Computed values

1. cubic iridium (Fm3̄m), cleavage along a (111) plane doped with Ge at Ir sites, germanium sheet concentration 3.91/nm², equivalent to 1 in every 4 primitive planar cells, neutral supercell, split at an interlayer distance of 2.22 Å: r2SCAN+rVV10 on r2SCAN geometries (remark: the same calculation in r2SCAN missed its lab check) segregation energy per Ge atom from the bulk to the relaxed fracture surface (negative for an embrittler) -1.16 eV, relative shift of the relaxed separation work from the pure-crystal value -12.3 %